According to DFT (r2SCAN), CsCuRu2O8 in R-3, #148 has a magnetic moment of 0.17 μB/atom. According to r2SCAN shifted to the HSE06 gap, CsIrO4 in C2/c, #15 has a refractive index for 589 nm light polarised parallel to the b-axis of 2.02, a c-axis refractive index at 589 nm of 2.27 and a refractive index n at 589 nm for polarisation normal to (100) of 2.49.